Calculated properties

Formula & Symmetry & System & Theory & Remark & Result \\
\hline
gaseous TaCl4(acac)⁻ & - & doublet, anion of: (acetylacetonato)tetrachlorotantalum & ωB97X-D3(BJ) & - & max. bond angle Cl-Ta-O 174 deg; angle O-Ta-O 84 deg \\
beta-Si₃N₄ & #176 & defect pair of an O atom occupying a N lattice site and a Mg atom occupying a Si lattice site, charge +1, spin 1, on the N site with 3 Si at a mean 1.74 Å, about C1 symmetry, nucleus: N with 3 Si at 1.74 to 1.77 Å, 2.84 Å from the atom with the most spin & r²SCAN on HSE06 geometries & in a test radical the isotropic part was over 25% off the all-electron value & ¹⁴N Fermi contact hyperfine constant 4.68 MHz; ¹⁴N dipolar HFCC A_dip (A∥ = A_iso + 2A_dip) 3.17 MHz \\
GaNiZr & #189 & - & PBEsol & the lattice has imaginary phonons at 295 K in one or more functionals & unit-cell parameter a 6.7996 angstrom; c lattice constant 3.4281 angstrom \\
Au & Fm-3m & free-standing 1.56 nm diameter [100] nanowire, 45 atoms per repeat, 300 K, current along the wire & PBEsol on rescaled r²SCAN geometries & not checked against measurements & G_ball (ΔEF = -0.2 eV) 18.3 G₀; G_ball (ΔEF = -0.1 eV) 18.4 G₀; G_ball (ΔEF = +0.1 eV) 20.2 G₀; G_ball (ΔEF = +0.2 eV) 17.6 G₀ \\
non-crystalline In–Ga–Zn oxide with [In]:[Ga]:[Zn] = 1:3:2 & - & O atom (bonded to 1 In and 2 Ga; 3.07 Å from the defect) at interstitial H (charge -1; as a hydroxyl; nearest metals Ga at 2.4 Å, In at 2.7 Å, In at 2.8 Å, Ga at 3.1 Å and Zn at 3.4 Å) & LAK on r²SCAN geometries & such values missed their lab check; a learned potential made the glass; metals trap two of the electrons, and in HSE06 such forms are almost never as stable as charge +1 & ¹⁷O QCC (C_Q) 5.02 MHz \\
gaseous CrBr2 & - & name: chromium dibromide & binary-encounter-Bethe (BEB) theory on Hartree-Fock orbitals with an ωB97M-V threshold & not checked against measurements; its ionization threshold is unsure; Hartree-Fock's electronic state may differ from DFT's & maximum total EI cross section 11.2 Å²; electron energy at the ionization cross section maximum 64 eV \\
AlH2Cp adsorbed on Al-terminated RuAl(100) & - & - & RPBE//rev-vdW-DF2 & the same calculation in rev-vdW-DF2 missed its lab check & formation energy (against AlH2Cp(g)) -1.60 eV; formation energy (reference species: Al(s), CH₄(g), H₂(g)) 5.56 eV \\
o-phase Hf₀.₅Zr₀.₅O₂(100) on an amorphous SiO₂ layer & - & O atom (bonded to 2 Hf at 2.02 to 2.37 Å and 1 Zr at 2.05 Å; 4.2 Å from the defect's centre; 2.9 Å into the orthorhombic Hf0.5Zr0.5O2 from the interface) at interstitial H (charge -1; 4.1 Å into the orthorhombic Hf0.5Zr0.5O2 from the interface) in a stack & r²SCAN ΔSCF on HSE06 geometries & atoms' shifts narrowly missed their lab check; one small model of the interface; the alloy is an ordered stand-in & core-level O 1s binding-energy shift (relative to the mean line inside the orthorhombic Hf0.5Zr0.5O2 without the defect) -0.68 eV \\
Cl atom loss from gaseous CH₂Cl to form CH₂ & - & - & CCSD(T)//ωB97X-D3(BJ) & not checked against measurements & BDE(0 K) 3.99 eV \\
exchange reaction Ga(CH₃)₃(g) + TiCl₄(g) → Ga(CH₃)₂Cl(g) + Ti(CH₃)Cl₃(g) & - & - & ωB97X-D3(BJ) & - & ΔS of reaction at 1 bar and 298 K 15.8 J/(mol K); ZPE contribution to the enthalpy of reaction -0.6 kJ/mol \\
layer-ordered In-substituted AlN (layered hexagonal, no buckling allowed, 25 cation% In in total, all in alternate basal planes) & - & fully relaxed Al₃₆In₁₂N₄₈ supercell & r²SCAN+rVV10 & not checked against measurements & energy referenced to the wurtzite polymorph 382.7 meV per formula unit \\
AlN & #186 & ordered alloy with calcium at a site fraction x = 1/8 on the aluminum sublattice, wurtzite structure, neutral Al7CaN8 cell of symmetry Cm, in shear on (10-10) along [-12-10], other stresses relaxed & r²SCAN & the cell distorts with no load, and only one orientation of that was followed & strain perpendicular to the slip plane at a shear strain of 1.4% 0.0 %; strain perpendicular to the slip plane at a shear strain of 3.5% 0.1 %; strain perpendicular to the slip plane at a shear strain of 7% 0.6 %; strain perpendicular to the slip plane at a shear strain of 10.5% 1.2 %; strain perpendicular to the slip plane at a shear strain of 14% 1.9 %; strain perpendicular to the slip plane at a shear strain of 17.5% 2.6 % \\
non-crystalline In–Ga–Zn oxide with [In]:[Ga]:[Zn] = 2:3:1 & - & O atom (neighbours Ga at 1.81 Å (which has 4 O), Ga at 1.84 Å (4 O), In at 2.45 Å (5 O); 2.97 Å from the defect) at an O vacancy (charge +1; the missing O was bonded to 2 In and 2 Ga; nearest metals In at 2.0 Å, In at 2.4 Å, Ga at 2.4 Å, Ga at 2.7 Å and Zn at 3.1 Å) & r²SCAN & not checked against measurements; a learned potential made the glass; it may ionize in a larger cell; this form is never the stable one in HSE06 & A_iso(¹⁷O) -50.3 MHz; smallest-magnitude principal value of the ¹⁷O hyperfine tensor -42.9 MHz; ¹⁷O hyperfine coupling Ayy (intermediate-magnitude principal value) -43.2 MHz; largest-magnitude ¹⁷O A-tensor principal component -64.9 MHz \\
non-crystalline InGaZnO₄ & - & O atom (bonded to 3 In and 1 Ga; 2.47 Å from the defect) at interstitial H (charge +1; as a hydroxyl; nearest metals Ga at 2.3 Å, Zn at 2.4 Å, Zn at 2.6 Å, In at 2.8 Å and In at 2.8 Å) & r²SCAN & not checked against measurements; a learned potential made the glass; includes a lasting rearrangement of the glass; without the cell's charged background, about 0.2 eV higher per unit of positive charge; with the core hole its sign may differ & O 1s binding energy shift in the initial-state approximation, relative to the O mean in the pristine film 0.29 eV; initial-state O 1s core-level shift (CLS) from the same atom's binding energy in the pristine structure 0.09 eV \\
reaction Rh(EtCp)(cod)* → Rh(EtCp)* + cod* on Rh(111) & - & cod: 1,5-cyclooctadiene & rev-vdW-DF2 & this method missed its lab check; DFT didn't follow the whole path & forward barrier Ea,fwd, referenced to the adsorbed reactant 1.54 eV; apparent activation barrier, referenced to the gas-phase reactant -0.02 eV \\
gas-phase dissociative ionization e⁻ + SiH2(NMe2)2 → SiH(NMe2)2⁺ + H + 2 e⁻ & - & - & PBE0-D3(BJ)//ωB97X-D3(BJ) & not checked against measurements & thermodynamic threshold (T = 0 K) 9.22 eV \\